Computed values

RbK2YI6 in R-3 by rMS-RPBEl => alloy formation enthalpy from the R-3 parent compounds Rb3YI6 and K3YI6 0.661 meV per atom